Calculated properties

Compound, Space group, Case, Method, Remark, Result
LiO8, C2, -2.4% biaxial strain in the (001) plane, r2SCAN, -, "electronic DOS in a window of about ±0.2 eV centered on the Fermi energy 0.245 states/eV per atom; energy difference ΔE with respect to the unstrained lattice 4.192 meV atom⁻¹; average in-plane normal stress (+ tensile, − compressive) -3.071 GPa"
WGe, P213, -, PBEsol, -, electronic DOS in a window of about ±0.2 eV centered on the Fermi energy 0.617 states/eV per atom
GeNbNi, "P-62m, no. 189", -, PBEsol, -, electronic DOS in a window of about ±0.2 eV centered on the Fermi energy 0.812 states/eV per atom; modulus of rigidity (Hill average) 99.26 GPa; Hill-averaged Young's modulus 256.2 GPa; energy relative to the P4/nmm phase 16.63 meV atom⁻¹; Poisson's ratio (Hill) 0.291; polycrystalline P-wave velocity 6.156 km/s
GeSiW, "Fdd2, no. 43", -, vdW-DF-C09, -, electronic DOS in a window of about ±0.2 eV centered on the Fermi energy 0.403 states/eV per atom
GaScSr, "P4/nmm, no. 129", on the lattice of SrScSn, HSE06, -, electronic DOS in a window of about ±0.2 eV centered on the Fermi energy 0.330 states/eV per atom
HfN4WZr2, "P2/m, no. 10", -, r2SCAN, -, electronic DOS in a window of about ±0.2 eV centered on the Fermi energy 0.310 states/eV per atom
KAgAsCl6, C2, -, optB88-vdW, "doubtful: the average over energy may be far from the value at the Fermi level itself, and can even change the other way", electronic DOS in a window of about ±0.2 eV centered on the Fermi energy 0.568 states/eV per atom
NbNi3, "Pm-3m, no. 221", -, WC, -, electronic DOS in a window of about ±0.2 eV centered on the Fermi energy 2.034 states/eV per atom; average Fermi velocity 1.516 10⁵ m/s